DFT results

| Crystal | Symmetry | Case | Functional | Remark | Result |
|---|---|---|---|---|---|
| c-elemental silicon | - | (S_Si–Se_Si) defect complex, q = 0 | r²SCAN | such values missed their lab check; one k-point can split like atoms by about 0.3 eV; the frozen core may make Si's shifts 10 to 20% too large | initial-state Si 2p binding-energy shift from the perfect crystal (mean over 3 atoms 3.0 Å from the defect's centre) 0.69 eV; initial-state Si 2p binding-energy shift from the perfect crystal (mean over 3 atoms 3.2 Å from the defect's centre) 0.60 eV; initial-state Si 2p binding-energy shift from the perfect crystal (mean over 3 atoms 4.0 Å from the defect's centre) 0.15 eV; initial-state Si 2p binding-energy shift from the perfect crystal (mean over 3 atoms 4.8 Å from the defect's centre) 0.01 eV; initial-state Si 2p binding-energy shift from the perfect crystal (mean over 3 atoms 5.0 Å from the defect's centre) 0.02 eV |
| α-quartz SiO2 | P3221 | C on O's site next to S on O's site, charge 0 | r²SCAN | such values missed their lab check; the frozen core may make Si's shifts 10 to 20% too large | initial-state Si 2p binding-energy shift from the perfect crystal (one atom 1.9 Å from the defect's centre, the lower in value of 2 sorts there) -0.75 eV; initial-state Si 2p binding-energy shift from the perfect crystal (one atom 1.9 Å from the defect's centre, the higher in value of 2 sorts there) -0.67 eV; initial-state Si 2p binding-energy shift from the perfect crystal (one atom 2.8 Å from the defect's centre) 0.27 eV; initial-state Si 2p binding-energy shift from the perfect crystal (one atom 3.4 Å from the defect's centre) 0.42 eV |
| beta-Si3N4 | P63/m | Ti on Si's site next to a vacancy of N, charge +1, on the N site with 3 Si at 1.73 Å | r²SCAN | such values missed their lab check; the frozen core may make Si's shifts 10 to 20% too large | initial-state Si 2p binding-energy shift from the perfect crystal (one atom 2.2 Å from the defect's centre) 0.95 eV; initial-state Si 2p binding-energy shift from the perfect crystal (one atom 2.3 Å from the defect's centre) 0.88 eV; initial-state Si 2p binding-energy shift from the perfect crystal (mean over 2 atoms 3.1 Å from the defect's centre) 0.42 eV |
| 4H-carborundum | P63mc | (C_i–H_i) defect complex, 4H polytype, -1 charge state, C site with 4 Si neighbors at 1.88–1.90 Å | r²SCAN | such values missed their lab check; the frozen core may make Si's shifts 10 to 20% too large | initial-state Si 2p binding-energy shift from the perfect crystal (one atom 1.9 Å from the defect's centre) -1.15 eV; initial-state Si 2p binding-energy shift from the perfect crystal (one atom 2.0 Å from the defect's centre) -0.57 eV; initial-state Si 2p binding-energy shift from the perfect crystal (one atom 2.2 Å from the defect's centre) -0.63 eV; initial-state Si 2p binding-energy shift from the perfect crystal (one atom 2.5 Å from the defect's centre) -0.33 eV; initial-state Si 2p binding-energy shift from the perfect crystal (one atom 2.6 Å from the defect's centre) -0.26 eV; initial-state Si 2p binding-energy shift from the perfect crystal (one atom 2.8 Å from the defect's centre) -0.40 eV |